DFT results

r²SCAN+rVV10 predicts that CaZr4N5 in I4/m has a formation energy from the elements of -1.94 eV atom⁻¹.